Q: What does r2SCAN give for BaLi4Se3 (Cmcm)?
A: The ρ_calc is 3.834 g/cm³, the average nearest-neighbour interatomic distance is 2.622 Å, the lattice constant a is 4.323 Å, the b-axis length is 13.55 Å, the c-axis lattice parameter is 11.88 Å and the average distance from the Li site to the atoms in its nearest-neighbour shell is 2.960 Å.

Q: What does r2SCAN give for Ir3AgCu2 (P3m1)?
A: The ρ_calc is 16.07 g/cm³, the average nearest-neighbour interatomic distance is 2.610 Å, the lattice constant a is 2.704 Å, the c-axis lattice parameter is 13.24 Å and the ⟨d⟩ from the Ir site to its 12 NNs is 2.719 Å.